{"formula": "MnCo2Sn", "sg": "Fm-3m", "case": "Ni substituting for Co, 1 in 16", "xc": "r2SCAN", "substitution energy [eV]": -0.5}
{"formula": "RuCaAsF", "sg": "#129", "case": "(100) facet, slab thickness = 4.0 Å", "xc": "PBEsol", "surface energy [J/m2]": 1.3}
{"formula": "Sn2TiS2Se4", "sg": "#8", "case": "I(Se) (site 1 of 4), substitution level 1/12", "xc": "r²SCAN+D3(BJ)+SOC", "remark": "doubtful: it includes the strain energy of another functional's geometry", "substitution energy [eV]": -0.3}
{"formula": "Cd2GeSe4", "sg": "I-4", "xc": "HSE06", "theoretical widest gap near the Fermi level [eV]": 1.910, "theoretical gap between filled and empty levels [eV]": 1.910}
{"formula": "Zr2O2TeS", "sg": "#74", "xc": "B1WC", "theoretical band gap [eV]": 1.9}
{"formula": "WAlO4", "sg": "C2/m", "case": "Ir substituting for Al, 1 in 8", "xc": "TASK", "theoretical widest gap near the Fermi level [eV]": 1.154, "theoretical gap between filled and empty levels [eV]": 1.154}
{"formula": "barium strontium copper germanide BaSrCuGe", "sg": "#160", "case": "(11-20) facet, slab thickness = 6.5 Å", "xc": "r²SCAN+rVV10", "density of states within about 0.2 eV of the Fermi level [states/eV per atom]": 0.575}
{"formula": "intermetallic Y2Pt2Bi", "sg": "#127", "case": "Lu(Y), substitution level 1/12", "xc": "SOGGA", "remark": "doubtful", "density of states within about 0.4 eV of the Fermi level [states/eV per atom]": 0.408}
{"formula": "Pd3InSn", "sg": "C2/m", "xc": "PBEsol", "remark": "without LO-TO splitting", "top optical phonon [cm-1]": 197}
{"formula": "intermetallic Fe4Co3Pd", "sg": "#141", "case": "(110) facet, slab thickness = 8.1 Å", "xc": "PBEsol", "work function [eV]": 4.9}
{"formula": "ZrP2O6F2", "case": "V(O)^{×} in a sheet, 33-atom simulation cell", "xc": "r2SCAN", "remark": "doubtful", "electron affinity [eV]": 3.6}
{"formula": "RhTeS2", "sg": "#166", "case": "(11-20) facet, slab thickness = 3.5 Å", "xc": "PBEsol", "surface energy [J/m2]": 0.5}